Calculated properties

## molybdenum thermal ALD on the Mo(111) surface by alternating MoCl4 and H2O pulses, doses: 10 Pa for 2 s then 100 Pa for 10 s, with 5 s purges
a mean-field microkinetic model on rev-vdW-DF2 (worse than guessing on published processes) results
remark: this model missed its lab check; saturation is unsure, as dense layers rebuild the surface; no growth of Mo, with solid MoCl2 favoured; that may be false, as this functional puts deposition too far uphill
net growth per cycle of molybdenum at a deposition temperature of 100 °C: 0.00 atoms/nm²

## thermal atomic layer deposition of Mo3Si on the silicon-terminated (110) surface of Mo3Si from Mo(N(CH3)2)4 followed by SiH3CH3, doses: 10 Pa for 2 s then 100 Pa for 10 s, with 5 s purges
a mean-field microkinetic model on optB88-vdW//rev-vdW-DF2 (worse than guessing on published processes) results
remark: this model missed its lab check; growth from the precursor alone may be false; the model has no sink for the precursor's carbon, so any that stays limits growth; saturation is unsure, as dense layers rebuild the surface; no growth of Mo3Si, with solid C favoured; that may be false, as this functional puts deposition too far uphill; the precursor alone deposits more if its residues can form a compound
net growth per cycle of molybdenum at a deposition temperature of 300 °C: 0.00 atoms/nm²
net growth per cycle of silicon at a deposition temperature of 300 °C: 0.00 atoms/nm²
net growth per cycle of molybdenum at a deposition temperature of 400 °C: 0.00 atoms/nm²
net growth per cycle of silicon at a deposition temperature of 400 °C: 0.00 atoms/nm²

## thermal ALD of MoSi2 on Si-terminated hexagonal MoSi2(10-11) from MoF6, then SiH4, then H2, doses: 10 Pa for 2 s then 100 Pa for 10 s then 100 Pa for 10 s, with 5 s purges
a mean-field microkinetic model on optB88-vdW//rev-vdW-DF2 (worse than guessing on published processes) results
remark: this model missed its lab check; some by-products' volatility is assumed; saturation is unsure, as dense layers rebuild the surface; self-limited growth, off the film's composition
net growth per cycle of molybdenum at a deposition temperature of 100 °C: 1.4 atoms/nm²
net growth per cycle of silicon at a deposition temperature of 100 °C: 0.54 atoms/nm²